DFT results

DFT-PBEsol predicts that delafossite CuAlO₂ in R3̄m (biaxial ε_∥ = -3%, (0001) plane) (remark: doubtful) has a c-axis lattice thermal conductivity at 300 K of 90.16 W/m·K. Experiment gives unstrained CuAlO2 (delafossite, R-3m) a thermal conductivity of 3.5 W/(m K) (298 K).
DFT-PBE predicts that ZnSe has an effective mass of electrons of 0.09 m₀. As measured, ZnSe (F-43m) has an electron mass of 0.14 m_e (zincblende, 300 K).
DFT-PBE predicts that beta-cristobalite SiO₂ in I4̄2d (uniaxial strain ε = -2% along [001]) has a directional harmonic mean hole mass ⟨1/m_h*⟩⁻¹ of 3.226 m₀.
PET-MAD-S 1.6 (machine-learned potential) predicts that tetragonal LiAlGeO₄ in I4̄ (remark: without LO-TO splitting) has a top zone-centre optical mode of 836 cm-1.